DFT results

We ran LDA on interstitial H in Sr3Y2Pd5 [P4/mmm] and found that its binding energy of one added H atom is 0.81 eV, its volume that one added H atom takes up is 1.9 Å³ and its change of the cell's net moment with one H atom added is 0.00 μB.
We ran r²SCAN on interstitial hydrogen (H_i) in monoclinic GdAl3B4O12 [C2, No. 5] and found that its binding energy of one added H atom is -3.06 eV, its volume that one added H atom takes up is 2.7 Å³ and its change of the cell's net moment with one H atom added is -1 μB.
When interstitial hydrogen (H_i) in tetragonal Ga22Pt4Ir7Li11 [I4/mmm, No. 139] is calculated with r²SCAN, the binding energy of one added H atom is -0.66 eV, the volume that one added H atom takes up is 8.1 Å³ and the change of the cell's net moment with one H atom added is 0.00 μB.
We ran r²SCAN on interstitial H in Sc3Pd [Pnma] and found that its binding energy of one added H atom is 0.81 eV, its volume that one added H atom takes up is 7.1 Å³ and its change of the cell's net moment with one H atom added is 1.89 μB.
When interstitial hydrogen (H_i) in hexagonal AlNiZr [P-62m, No. 189] is calculated with r²SCAN, the binding energy of one added H atom is 0.62 eV, the volume that one added H atom takes up is 2.1 Å³ and the change of the cell's net moment with one H atom added is 0.00 μB.
We ran r²SCAN on interstitial H in YbNiAl [P-62m] and found that its binding energy of one added H atom is 0.54 eV, its volume that one added H atom takes up is 2.5 Å³ and its change of the cell's net moment with one H atom added is 0.00 μB.